First-principles data

vdW-DF3-opt2 gives Zr4MoN4 (I4/m) (remark: doubtful: it includes the strain energy of another functional's geometry) a formation energy from the elements of -1.64 eV/atom. PBEsol gives Ti₃NbFe₂ (P4/mmm, No. 123) a formation energy from the elements of -0.29 eV/atom.